Computed values

scalar-relativistic CCSD(T) run on I + Ba system (two neutral atoms in free space), lowest-energy state found, zero impact parameter, as a function of c.m. collision energy (remark: not checked against measurements; less sure, as one determinant describes the pair poorly) finished: turning-point distance for a collision energy of 1000 eV = 0.755 Å
r2SCAN on HSE06 geometries run on silicon-I, ruthenium interstitial defect (Ru_i), charge -1, spin 1/2, about D2d symmetry, nucleus: Si with 4 Si at 2.35 to 2.36 Å, 4.51 Å from the atom with the most spin, mean of 8 alike finished: Voronoi spin population of the atom = 0.011 electrons
ωB97M-V/C-PCM//B3LYP-D4 run on reaction in water in which H2O2, acting with the H3O⁺ cation, oxidizes the In–As bond of In(OH)2(H2O)-AsH2 (a molecular model of InAs), stepwise oxidation mechanism, with 3 additional explicit waters, etchant as a preformed complex at 1 M (remark: this method missed its lab check; the vibrations don't confirm a saddle; includes the metal's uptake of water; the metal may hold too few waters) finished: ΔG_TS4 relative to the sum of the isolated reactants (In-As scission, T = 25 °C) = -314.5 kJ/mol
HSE06 hybrid DFT run on substitutional nitrogen impurity (N_O) in amorphous InGaZnO4 prepared by melt quenching at 3 K/ps, Fermi level at Ec, reference states 1/2 N2 and 1/2 O2, first shell of the O site before defect formation: Zn 1.96 Å, Ga 2.02 Å, In 2.19 Å, In 2.26 Å (remark: a learned potential made the glass; not checked against measurements, and a related check on crystals missed; one site in one model) finished: charged-state formation energy (q = +1) = 5.56 eV, charged-state formation energy (q = -1) = 3.70 eV
HSE06 hybrid DFT run on an N vacancy near the interface of SiO2 on Si3N4, 2.4 Å into the amorphous Si3N4 from interface 2, at a site bonded to 3 Si (remark: one site in one model; shallow levels aren't counted) finished: stable charge state at the VBM of amorphous Si3N4 = 1 e, thermodynamically stable charge state for EF at the a-Si3N4 CBM = -1 e
HSE06 on r2SCAN geometries run on sodium interstitial in amorphous Ga2O3, q = +1, mean over supercells (remark: not checked against measurements; a learned potential made the glass) finished: effective migration barrier over 10 Å, measured from the lowest site = 2.68 eV
ωB97M(2)//PBE0-D3(BJ) run on gas-phase reaction W(NtBu)2(NMe2)2 + NH3 → W(NtBu)2(NH2)(NMe2) + HNMe2 (remark: not checked against measurements) finished: reaction enthalpy at 298 K = 16.8 kJ/mol
r2SCAN with half a core hole run on amorphous In-Ga-Zn oxide (In:Ga:Zn = 1:3:2), O atom (of those within 4 Å) whose 1s level changes most at an O vacancy (charge 0) (remark: such values missed their lab check; a learned potential made the glass) finished: 16-site average of the O K-shell photoabsorption threshold Eth (0.25 Mb crossing, 1 eV smearing, calibrated to the experimental ZnO peak position) = 532.28 eV, oxygen K-edge X-ray absorption threshold, lowest of 16 sites, taken where the cross section reaches 0.25 Mb with 1 eV broadening and calibration against the measured peak of ZnO = 531.37 eV, onset energy E_onset of the O K absorption edge at 0.25 Mb (largest of 16 site values, 1 eV broadening, calibrated against the measured ZnO peak) = 533.04 eV, SD (1σ) of the O K-edge XANES onset energy over 16 sites = 0.49 eV, average O K-edge NEXAFS onset energy (4 sites each bonded to 2 Ga and 1 Zn, 0.25 Mb cross-section criterion, 1 eV broadening, aligned using the experimental ZnO peak) = 532.78 eV, average O K-edge NEXAFS onset energy (3 sites each bonded to 1 Ga and 3 Zn, 0.25 Mb cross-section criterion, 1 eV broadening, aligned using the experimental ZnO peak) = 532.03 eV
RPBE-D3//r2SCAN+rVV10 run on AlMe2Cl adsorbed on fluorinated bixbyite Y2O3(111), with 9.3 F per nm², coverage 0.52 per nm², intact (remark: not checked against measurements; one of several forms of this termination) finished: adsorption energy with respect to 1/2 (AlMe2Cl)2(g) = -1.48 eV
optB88-vdW//rev-vdW-DF2 run on elementary step AlCl* → Al* + Cl* on the Al-terminated (110) surface of Al3Ta (remark: the same calculation in rev-vdW-DF2 missed its lab check; the saddle is mainly another motion than the bond's breaking) finished: reaction barrier measured from the adsorbed reactant = 0.16 eV, transition-state energy relative to the gas-phase reactant = -1.25 eV
GGA-PBEsol run on hydroxylated (-111)-oriented monoclinic HfO2 surface with 2.3 × 10¹⁴ terminal and 2.3 × 10¹⁴ bridging OH per cm², band of the O-H stretch of hydrogen-bonded OH bonded to two Hf (2 modes per cell) at the reacting site before the step O-H* + MoO2Cl2 → O-MoO2Cl* + HCl, computational cell 1.3 nm² in area (remark: such values missed their lab check in r2SCAN+rVV10) finished: intensity-weighted mean harmonic frequency = 2684 1/cm
HSE06-D3(BJ)//r2SCAN+rVV10 run on MgO (100) surface, no adsorbates, reaction Mg(acnac)* + Hacnac(g) → Mg(acnac)2* + H* (on O) (acnac = 4-iminopent-2-en-2-olate) at a top Mg atom (originally bonded to 5 O), periodic surface cell, 1.41 nm² in area (remark: not checked against measurements) finished: ΔE_uptake of the ligand = -1.38 eV
r2SCAN meta-GGA run on vacancy-compensated Ca-doped Pca2₁ Hf0.5Zr0.5O2, Ca on 3.12% of cation sites and vacancies on 1.56% of O sites, coherent with the (001) plane of the polar phase at +2% biaxial strain, in its own most stable orientation, one SQS supercell (Zr16Hf15CaO63) (remark: not checked against measurements) finished: calculated band-gap energy (counting any defect levels) = 4.07 eV
PBEsol ΔSCF on r2SCAN geometries run on α-quartz silica, vacancy–fluorine defect pair (Vac_Si–F_O), charge -3, atom: F with 1 Si at 1.58 Å, part of the defect (remark: such values missed their lab check, which had only other elements; an unsure alignment) finished: F 1s core-level shift with respect to F_O in the +1 charge state = -5.86 eV
rev-vdW-DF2 run on hafnium monosilicide (HfSi) (space group Pnma), (101) slab, outer planes as cut: Hf/HfSi/Si/Si at depths of 0.0/1.1/1.5/2.3 Å, axes: 6.9 × 3.8 × 5.2 Å (remark: not checked against measurements) finished: surface energy = 2.59 J m⁻²
HSE06 hybrid DFT run on SiO2 on Si(001) (model 4), Si atom (bonded to 2 O at 1.62 to 1.65 Å and 2 Si at 2.34 to 2.38 Å; 2.3 Å into the Si from the interface) in a stack (remark: one small model of the interface) finished: ground-state IAO charge of Si = 1.07 e
HSE06 on r2SCAN+rVV10 geometries run on free-standing rs-GaN(100) (bulk space group Fm-3m, thickness of 4 cation layers), nothing adsorbed on either face (remark: not checked against measurements; the k-mesh can miss a band edge) finished: χ (bulk CBM, two-surface average) = 3.19 eV
ωB97M-V//r2SCAN+rVV10 with a CCSD(T) cluster correction run on a-Si3N4 slab terminated by NH2 (4.3 nm⁻²) and NH (4.3 nm⁻²), reaction N-H* + PH3 → N-PH2* + H2, 1.16 nm² of surface per supercell (remark: r2SCAN+rVV10 missed its lab check on barriers; its edge-sharing tetrahedra may be unusually reactive; one patch of a glass that a learned potential made; the slab has a lower form) finished: saddle-point energy relative to the isolated reactants = 2.20 eV
r2SCAN meta-GGA run on amorphous oxide of In and Ga in the atomic ratio 1:1, In atom (bonded to 5 O; 3.44 Å from the defect) at an O vacancy holding two H (charge 0; as two H on metals; the missing O was bonded to 1 In and 2 Ga; nearest metals Ga at 1.9 Å, Ga at 2.0 Å, In at 2.2 Å, In at 3.2 Å and Ga at 3.2 Å) (remark: such values missed their lab check, which had only other elements; a learned potential made the glass) finished: ¹¹⁵In quadrupole coupling C_Q (eQV_zz/h) = -250 MHz, asymmetry parameter η of the electric field gradient tensor = 0.41
LAK on r2SCAN geometries run on a-In–Ga–Zn–O with cation ratio In:Ga:Zn = 5:1:3, O atom (bonded to 2 In and 2 Zn at 1.98 to 2.25 Å), pristine, quenched model 2 (remark: such values missed their lab check; a learned potential made the glass; the sign means little, as η is near 1) finished: ¹⁷O quadrupole coupling C_Q (eQV_zz/h) = 2.31 MHz
HSE06 hybrid DFT run on Cu2O (space group Pn-3m), Cl on O's site next to interstitial H, in its lowest form at each charge (remark: the supercell may bias an open shell's anisotropy; a charge isn't stable at this strain; not checked against measurements) finished: thermodynamic transition level ε(0/-1) relative to the valence band maximum at a hydrostatic volumetric strain of +1.5% = 1.990 eV
r2SCAN meta-GGA run on an extra Rh atom in amorphous Al2O3, charge 0, mean over cells (remark: a learned potential made the glass) finished: Bader charge of Rh in the initial-state minimum before the hop = -0.12 e, initial-state total magnetic moment for migration = 1 μ_B, minimum Rh–neighbour separation at the beginning of the migration path = 2.15 Å, elastic strain energy of the glass network at the start of migration = 0.83 eV
optB88-vdW//rev-vdW-DF2 run on reaction Rh(CH2CHCHCH2)(Cp)* + O* → Rh(Cp)* + CH2CHCHCH2O* on Rh(111) (remark: the same calculation in rev-vdW-DF2 missed its lab check; DFT didn't follow the whole path) finished: energy barrier measured from the isolated adsorbed reactants = 2.19 eV
r2SCAN-D4//ωB97X-D3(BJ) run on gas-phase dissociative ionization e⁻ + MgH(tBu) → MgH + tBu⁺ + 2 e⁻ (remark: not checked against measurements) finished: thermochemical threshold at 0 K = 8.45 eV
GGA-PBEsol run on RuAl (CsCl prototype) with Al replaced by Mn at the Σ5 [001](310) STGB, areal solute density 1.18 atoms/nm² (remark: not checked against measurements; the functionals disagree on the sign) finished: segregation energy at the most favourable site relative to the corresponding bulk RuAl site, negative if bound = 0.06 eV
PBEsol + Landauer transport run on Mo(110)/Al(111) bcc/fcc interface, listed from the bottom up, strained by up to 1.7%, each crystal's close-packed rows turned from the last one's by 12° (remark: the same calculation in r2SCAN missed its lab check; an idealized interface) finished: specific resistance (resistance × area) = 1.11 fΩ m², mean probability of electron backscattering into the lower Mo for incidence from that side = 55.4 %, average reflection probability R for electrons incident from the upper Al side = 63.5 %, Landauer–Büttiker conductance per unit area = 0.5349 ×10¹⁵ S/m²
a mean-field microkinetic model on optB88-vdW//rev-vdW-DF2 (worse than guessing on published processes) run on thermal ALD of TaSi2 on Si-terminated TaSi2(10-12) from TaCp(CO)4, then Si2Cl6, then H2, doses: 10 Pa for 2 s then 100 Pa for 10 s then 100 Pa for 10 s, with 5 s purges (remark: this model missed its lab check; the model has no sink for the precursor's carbon, so any that stays limits growth; saturation is unsure, as dense layers rebuild the surface; no growth of TaSi2, with solid TaC favoured; that may be false, as this functional puts deposition too far uphill) finished: net Si gain per ALD cycle at a substrate temperature of 200 °C = 0.00 atoms/nm², net Ta gain per ALD cycle at a substrate temperature of 200 °C = 0.00 atoms/nm², net Si gain per ALD cycle at a substrate temperature of 400 °C = -0.073 atoms/nm², net Ta gain per ALD cycle at a substrate temperature of 400 °C = -0.036 atoms/nm²
r2SCAN+rVV10 run on indium and niobium co-doped ZrO2, monoclinic P21/c polymorph, 6.25% and 6.25% of cation sites respectively, stress-free, Zr28In2Nb2O64 SQS supercell, one configuration finished: theoretical density = 5.940 g/cm^3, effective frequency of the polar lattice vibrations = 342 1/cm
DFT-LDA run on wurtzite GaN alloyed with B at 6.25% of the cation sites, stress-free, Ga45B3N48 SQS supercell, one configuration (remark: the same calculation in HSE06 missed its lab check) finished: calculated band-gap energy (counting any defect levels) = 2.29 eV
PBE0-D3(BJ)/SMD//B3LYP-D4 run on aqueous-phase reaction between H3PO4 and GeF3(OSiH3) forming P(O)(OH)2(OGeF3) and SiH3(OH), un-ionized molecules at 1 M in pure water, without explicit solvation (remark: checked against only a few measurements) finished: ΔG_rxn at 25 °C = 19.1 kJ/mol
r2SCAN on r2SCAN+rVV10 geometries run on bare Ru(0001), Ta atom (bonded to 5 F, and to Ru of the surface) of intact adsorbed TaF5, coverage 0.99 per nm² finished: ground-state q_Bader(Ta) = 2.80 e, net Bader charge of the core-ionized tantalum atom, core-hole charge included = 2.42 e, number of electrons gained by the adsorbate on core-hole formation from Bader analysis, which overestimates the charge transfer = 1.11
PBEsol + Landauer transport run on Mn solute at the fcc Ir Σ7 (321)[-111] STGB, substitutional solute on the Ir site, 1.21 atoms nm⁻² (remark: the same calculation in r2SCAN missed its lab check on pure metals' clean boundaries; what a magnetic solute adds depends strongly on the functional; may not be converged) finished: ΔγGB (specific resistance change from the clean GB) = 0.033 fΩ m², specific resistance (resistance × area) = 0.756 fΩ m², average electron reflection coefficient = 60.4 %, Landauer–Büttiker conductance per unit area = 0.7989 ×10¹⁵ S/m²